Calculated properties

Crystal	Symmetry	Functional	Result
RbAgOsBr6	C2, #5	r2SCAN+rVV10 shifted to the HSE06 gap	refractive index extrapolated to infinite wavelength 2.11; electronic dielectric constant 4.46; birefringence Δn at long wavelengths 0.155; birefringence (λ = 589 nm) 1.035; direct optical absorption onset E_onset at 1 μm⁻¹ 1.39 eV; computed excess of the optical onset over the energy gap 0.00 eV
MgMn5Cr(PO4)6	P1, #1	r2SCAN+U	electron DOS mass mde 1.9 m₀; effective DOS Nc (T = 300 K) 6.7e+19 cm^-3; energy difference from the first conduction band to the next with the same spin 0.72 eV; E_CBM(opposite spin) − E_CBM 0.21 eV; hole effective mass 5.4 m₀; hole density-of-states effective mass 4.3 m₀
C2H7N3O3	Pna2_1, #33	r2SCAN+rVV10	bulk modulus 26 GPa
MoAl5	P6_322, #182	r2SCAN meta-GGA	electric field gradient (EFG) Vzz at molybdenum nuclei 7.02 ×10²¹ V/m²; EFG asymmetry parameter η at the Mo site 0.00; magnitude of e²qQ/h at the Mo site 3.73 MHz; max. NQR freq. (Mo) 1.12 MHz
CrAgAu6	P4/mmm, #123	r2SCAN meta-GGA	C_abs/V of a small sphere in water (400–700 nm) 26 μm²/μm³; C_abs/V of a small sphere in water (700–1350 nm) 2.9 μm²/μm³
Sr2CaRh2	Immm	r2SCAN meta-GGA	mean Bader charge on strontium atoms 1.21 e; mean Bader charge on calcium atoms 1.17 e; mean Bader charge on rhodium atoms -1.79 e
SrIr4SnP2	P4/mmm	r2SCAN meta-GGA	bare intraband plasma frequency ħω_p 3.57 eV; minimum unscreened plasma energy over polarizations 2.65 eV; lowest plasmon energy 18.59 eV; solar-weighted absorptance of an optically thick sample 49 %; VLT (10 nm film) 28 %; width of the photon-energy range with hyperbolic dispersion 0.03 eV
C10H8CdN2O2S2	P2_1/c, #14	r2SCAN+rVV10	H–C nearest-neighbor distance 1.08 Å; N–O nearest-neighbor distance 1.32 Å; N–C nearest-neighbor distance 1.36 Å; C–S nearest-neighbor distance 1.73 Å; Cd–O nearest-neighbor distance 2.29 Å